compound & space group & case & functional & result \\
\hline
WMoSe$_{4}$ & Pm & two-dimensional (2D) nanosheet, thickness 1 layer & r²SCAN+rVV10 & electron affinity χ 3.77 eV \\
cobalt monoboride (CoB) & Pnma & - & PET-OMat-S (machine-learned potential) & formation energy from the elements -0.38 eV atom⁻¹ \\